Computed values

orthorhombic TaY3N4 [Cmmm, no. 65] / DFT-r2SCAN / density: 7.90 g/cm³ / energy above competing phases: 69 meV/atom / cohesive energy: 6.67 eV/atom / states at Fermi level: 0.21 per eV per atom
tetragonal Al8Fe4Ce [I4/mmm, no. 139] / DFT-r2SCAN / volume: 15 Å³/atom
PbSi7 [P-43m], face: (1 0 0) / DFT-PBEsol / mean surface energy of the equilibrium shape: 1.01 J/m² / flatness of the equilibrium shape: 1 / elongation of the equilibrium shape: 1 / sphericity of the equilibrium shape: 0.98 / formation energy of a 5 nm particle: 0.346 eV per atom / share of the equilibrium shape on {100}: 23 %
orthorhombic GaIn2N3 [Cmc2_1, no. 36] / DFT-HSE06 / theoretical band gap: 1.4 eV
CuInOS [C2/m] / DFT-r2SCAN / formation energy: -1.0 eV/atom
hexagonal IrCo(0001) surface [P-6m2, no. 187] / DFT-r2SCAN / adsorption energy of O by r2SCAN: -0.79 eV / adsorption energy of CO by r2SCAN: -1.91 eV / adsorption energy of O less that of CO by r2SCAN: 1.114 eV
ScIn [P4/mmm] / r²SCAN+rVV10 / largest atomic moment: 0.39 μB / magnetisation: 0.00 T / size of the spin polarisation at Fermi level: 0.00 % / lead of parallel spins over the best other order: -4 meV per magnetic atom
triclinic VNb8Lu7C16 [P-1, no. 2] / DFT-r2SCAN / shear modulus: 175 GPa / Young's modulus: 416 GPa
cubic TaInBa2O6 [Fm-3m, no. 225], start: r²SCAN / G0W0@r²SCAN / least direct gap by G0W0 from r2SCAN: 6.43 eV / excess of the least direct gap over the band gap by G0W0 from r2SCAN: 0.00 eV
monoclinic MoAs2O7 [P2_1/c, no. 14] / DFT-r2SCAN / theoretical band gap: 3.0 eV
In7AlAs8 [F-43m] / r²SCAN+rVV10 / bulk modulus: 62 GPa
tetragonal MgC2 [P4_2/mnm, no. 136] / DFT-r2SCAN / share of the equilibrium shape on {001}: 44.2 %
hexagonal GaIrHf [P-62m, no. 189] / DFT-PBEsol / shear modulus: 84 GPa / Young's modulus: 220 GPa
monoclinic PdGeS3 [C2/m, no. 12], substitutional iron impurity at the germanium site / the study of a defect (r²SCAN+rVV10, against HSE06's band edges) / defect's formation energy in mid-gap, under the growth that favours it: 1.42 eV
AgScP2Se6 [P-31c] / DFT-HSE06 / theoretical least direct gap: 2.49 eV
orthorhombic Sc4GeTe3 [Cmmm, no. 65], neutral tellurium-site vacancy / DFT-r2SCAN / change of the net moment by a vacancy: 0.00 μB
orthorhombic VLiN2 [Pna2_1, no. 33] / DFT-r2SCAN / net magnetic moment: 0.0 μB/atom
orthorhombic CdHg2Te2Se [Imm2, no. 44] / DFT-HSE06 / theoretical least direct gap: 0.37 eV
Pt11ZrS24 [R-3] / r²SCAN+rVV10 / density: 7.14 g/cm³ / energy above competing phases: 27 meV/atom / cohesive energy: 4.59 eV/atom
tetragonal Zn2GeS4(101) surface [I-42m, no. 121] / HSE06, as a correction to r²SCAN+rVV10 / ionisation energy by HSE06: 7.11 eV / electron affinity by HSE06 at the most stable face: 3.34 eV
Sc3BO6 [Cmc21] / DFT-r2SCAN / density: 3.98 g/cm³ / energy above competing phases: 56 meV/atom / cohesive energy: 7.04 eV/atom
MgMo3S4 [P-1] / DFT-HSE06 / theoretical band gap: 1.9 eV
AlGeTe [R-3m] / DFT-r2SCAN / electronic permittivity by r2SCAN: 8.96
hexagonal Ga3Ti2Zr3(0001) surface [P6_3/mcm, no. 193] / DFT-r2SCAN / surface energy: 1.8 J/m2
HfMoTc [Cmcm], (010) surface / DFT-r2SCAN / surface energy: 2.5 J/m2
V12RhGe3 [Fm-3] / DFT-r2SCAN (remark: the magnetic order is undecided) / largest atomic moment: 0.26 μB / magnetisation: 0.00 T / size of the spin polarisation at Fermi level: 0.00 % / lead of parallel spins over the best other order: 0.0 meV per magnetic atom
hexagonal Al3LuC3(11-20) surface [P6_3/mmc, no. 194] / the study of adsorption in HSE06 (starting from r²SCAN's structures) / adsorption energy of H by HSE06: -1.10 eV
GeSe15O32 [Cm] / HSE06+D3 / volume: 14 Å³/atom
orthorhombic Pd3Nb2Se8(100) surface [Pbam, no. 55] / r²SCAN+rVV10 / surface energy: 0.4 J/m2
tetragonal SnGa4Ba4Se12 [P-42_1c, no. 114] / r²SCAN+rVV10 / density: 5.20 g/cm³ / energy above competing phases: -6 meV/atom / cohesive energy: 4.11 eV/atom; vs experimental value: density = 5.221 g/cm³ (tetragonal, calculated from X-ray cell)
cubic Bi4GaIn3 [P-43m, no. 215], cobalt interstitial / r²SCAN+rVV10 (remark: for that concentration alone, with a doubt in its output, with the framework broken) / binding energy of one added Co atom: -1.70 eV
monoclinic Be2Ge2As3P [C2, no. 5] / DFT-r2SCAN / formation energy: -0.3 eV/atom